DFT results

co-substituted orthorhombic HfO₂ (space group Pbcn, No. 60) with 12.5% La occupancy of the cation sites and 6.25% F occupancy of the anion sites, zero stress, one Hf₂₈La₄O₆₀F₄ special quasirandom structure (SQS) by r2SCAN+rVV10 => La effective coordination number 6.5, average first-shell bond length of La 2.396 Å, Hf effective coordination number 5.8, average first-shell bond length of Hf 2.086 Å, O effective coordination number 2.8, average first-shell bond length of O 2.094 Å
tetragonal (P42/nmc) Hf0.5Zr0.5O2 with La on 18.8% of the cation sites and compensating vacancies on 4.69% of the O sites, stress-free, one quasi-random Hf13Zr13La6O61 cell by r2SCAN+rVV10 (remark: the tetragonal cell is distorted, and is tetragonal only on average; nearer to cubic than to tetragonal) => La effective coordination number 7.6, average first-shell bond length of La 2.454 Å, Hf effective coordination number 6.6, average first-shell bond length of Hf 2.132 Å, Zr effective coordination number 6.5, average first-shell bond length of Zr 2.154 Å